Calculated properties

YAgSb2 (P4/nmm), (100) surface, ending in YAgSb2 over YAgSb2 by r²SCAN => Δz of surface Y (positive away from the slab center) -0.38 Å, Δz of surface Ag (positive away from the slab center) -0.34 Å, Δz of surface Sb (positive away from the slab center) 0.21 Å
corundum (Al₂O₃), silicon at the aluminum position by HSE (remark: some electrons of Si_Al(-3) may be the host's own; shallow levels aren't counted) => lowest stable charge state -3 e
Y₃InO₆ (No. 148), indium monovacancy, 3b site (0, 0, 0.5), under growth conditions most favorable to the defect by r2SCAN with HSE06 band edges => defect formation energy at the valence band maximum (q = +3) 4.58 eV, defect formation energy at the valence band maximum (q = +2) 4.82 eV, defect formation energy at the valence band maximum (q = +1) 5.65 eV, defect formation energy at the valence band maximum (q = 0) 6.59 eV, defect formation energy at the valence band maximum (q = -2) 9.12 eV, defect formation energy at the valence band maximum (q = -3) 11.06 eV
In4Sb3Se (I-42m), (101) surface, ending in In over Sb and In by r2SCAN+rVV10 => WF 4.0 eV